Computed values

With DFT-r2SCAN, we obtain for BaZnIrO5 in C2/c a n(Ba 5p) per atom summed over filled states of 5.9, an occupied Ba 5p band center relative to the valence band maximum of -10.71 eV, a n(Zn 3d) per atom summed over filled states of 9.9, an occupied Zn 3d band center relative to the valence band maximum of -5.24 eV, a n(Ir 5d) per atom summed over filled states of 6.1 and an occupied Ir 5d band center relative to the valence band maximum of -4.99 eV.
Calculations on ZrScCS in P63mc with DFT-r2SCAN yield a n(Sc 3d) per atom summed over filled states of 1.8, an EF-referenced center of mass of the occupied Sc 3d partial DOS of -3.07 eV, a n(Zr 4d) per atom summed over filled states of 2.8, a n(C 2p) per atom summed over filled states of 3.4, an EF-referenced center of mass of the occupied C 2p partial DOS of -2.83 eV and a n(S 3p) per atom summed over filled states of 4.7.
Calculations on Ga8Zn2Au in C2/m with DFT-r2SCAN yield a n(Ga 4p) per atom summed over filled states of 2.1 and an EF-referenced center of mass of the occupied Ga 4p partial DOS of -3.95 eV.
Calculations on WSrF6 in P-1 with r²SCAN+U yield a n(W 5d) per atom summed over filled states of 3.3, an occupied W 5d band center relative to the valence band maximum of -3.85 eV, a n(F 2p) per atom summed over filled states of 5.6 and an occupied F 2p band center relative to the valence band maximum of -4.81 eV.
With r²SCAN+rVV10, we obtain for C2H8N2 in P21/c a n(C 2p) per atom summed over filled states of 2.9, an occupied C 2p band center relative to the valence band maximum of -5.41 eV, a n(H 1s) per atom summed over filled states of 0.6, an occupied H 1s band center relative to the valence band maximum of -5.66 eV, a n(N 2p) per atom summed over filled states of 4.1 and an occupied N 2p band center relative to the valence band maximum of -4.35 eV.
With r²SCAN+rVV10, we obtain for PtSr2 in C2/m a n(Pt 5d) per atom summed over filled states of 9.5 and an EF-referenced center of mass of the occupied Pt 5d partial DOS of -2.84 eV.
Calculations on MgZn2F6 in P42/mnm with DFT-r2SCAN yield a n(Zn 3d) per atom summed over filled states of 10, an occupied Zn 3d band center relative to the valence band maximum of -2.74 eV, a n(F 2p) per atom summed over filled states of 5.8 and an occupied F 2p band center relative to the valence band maximum of -2.67 eV.
With DFT-r2SCAN, we obtain for AgFe2Hf3 in P4/mmm a n(Hf 5d) per atom summed over filled states of 3.1, an EF-referenced center of mass of the occupied Hf 5d partial DOS of -2.26 eV, a n(Fe 3d) per atom summed over filled states of 6.9, an EF-referenced center of mass of the occupied Fe 3d partial DOS of -1.73 eV, a n(Ag 4d) per atom summed over filled states of 9.7 and an EF-referenced center of mass of the occupied Ag 4d partial DOS of -5.49 eV.
With DFT-r2SCAN, we obtain for GaFeGe in Fddd a n(Fe 3d) per atom summed over filled states of 6.9, an EF-referenced center of mass of the occupied Fe 3d partial DOS of -2.68 eV, a n(Ga 4s) per atom summed over filled states of 1.2, an EF-referenced center of mass of the occupied Ga 4s partial DOS of -6.37 eV, a n(Ga 4p) per atom summed over filled states of 2.1 and an EF-referenced center of mass of the occupied Ga 4p partial DOS of -4.48 eV.
Calculations on BiPt2BaSb in P21/m with r²SCAN+rVV10 yield a n(Bi 6p) per atom summed over filled states of 3.4, an EF-referenced center of mass of the occupied Bi 6p partial DOS of -3.47 eV, a n(Sb 5s) per atom summed over filled states of 1.7, an EF-referenced center of mass of the occupied Sb 5s partial DOS of -9.95 eV, a n(Sb 5p) per atom summed over filled states of 3.6 and an EF-referenced center of mass of the occupied Sb 5p partial DOS of -3.72 eV.
Calculations on Co4La3 in Immm with DFT-r2SCAN yield a n(La 5d) per atom summed over filled states of 2.3, an EF-referenced center of mass of the occupied La 5d partial DOS of -1.93 eV, a n(La 4f) per atom summed over filled states of 0.2, an EF-referenced center of mass of the occupied La 4f partial DOS of -1.45 eV, a n(Co 3d) per atom summed over filled states of 7.8 and an EF-referenced center of mass of the occupied Co 3d partial DOS of -2.23 eV.
Calculations on NpNaFr2Cl6 in Fm-3m with r²SCAN+U yield a n(Np 6d) per atom summed over filled states of 1.7, a n(Np 5f) per atom summed over filled states of 4.2, an occupied Np 5f band center relative to the valence band maximum of -0.32 eV, a n(Cl 3p) per atom summed over filled states of 5.6 and an occupied Cl 3p band center relative to the valence band maximum of -3.18 eV.